According to r²SCAN, FeOsIrGe(111) (F$\bar{4}$3m, No. 216) has a surface energy of 1.91 J/m2. According to r²SCAN, RhPd$_3$In$_3$Ga(100) (P4/nmm, No. 129) has a surface energy of 0.91 J/m2. According to r²SCAN, Ga$_{16}$BiAs$_{15}$(11$\bar{2}$0) (P3m1, No. 156) has a surface energy of 0.58 J/m2. At the r²SCAN level, the (0001) surface of Sc2ZrTlP2Se2 (R-3m) shows a surface energy of 0.18 J/m2. According to r²SCAN, WReB$_4$(011) (Pmma, No. 51) has a surface energy of 3.38 J/m2. According to r²SCAN, the (110) surface of intermetallic URh6Sn (P4/mmm, #123) has a surface energy of 1.94 J/m2. According to r²SCAN, Ru$_3$PtAl$_4$(010) (Pmmm, No. 47) has a surface energy of 2.42 J/m2. At the r²SCAN level, the (110) surface of SrNb2Se4 (P212121) shows a surface energy of 0.76 J/m2. According to r2SCAN+rVV10, BiPt$_2$P$_7$F$_{24}$(01$\bar{1}$5) (R3m, No. 160) has a surface energy of 0.14 J/m2. At the r²SCAN level, Zn$_5$Ga$_{16}$Sn$_3$Sb$_{24}$(012) (P2, No. 3) shows a surface energy of 0.62 J/m2. At the r²SCAN level, the (10-17) surface of RbIn3Ta3WO12 (R-3m) shows a surface energy of 0.78 J/m2. According to r2SCAN+rVV10, Th$_3$Tl$_5$(110) (Cmcm, No. 63) has a surface energy of 1.17 J/m2.